Calculated properties

| formula | symmetry | system | measured | method | result |
|---|---|---|---|---|---|
| epsilon-HfH2 | I4/mmm, tetragonal | substitutional tin impurity at the hafnium site (Sn_Hf), 1 in 16 | - | PET-OMat-S (machine-learned potential) | substitution energy 3.56 eV |
| Sc2TaNbO8 | C2 | - | - | DFT (LDA) | electron effective mass m* 2.75 m₀ |
| GdNi5 | P6/mmm, hexagonal | - | density = 9.07 g/cm³ (CaCu5 type, X-ray density from lattice constants), a = 4.906, c = 3.968 Å (CaCu5 type) | DFT-PBEsol | crystallographic density D_x 9.513 g/cc; mean distance to the closest neighbouring atom 2.462 Å; a-axis lattice constant 4.824 Å; c lattice constant 3.904 Å; mean bond length at the Ni site for 6-fold coordination 2.401 Å |
| SnGeSeTe (1 1 0) | P4mm, tetragonal | 11.8 Å film | - | DFT-PBE | IP 4.32 eV |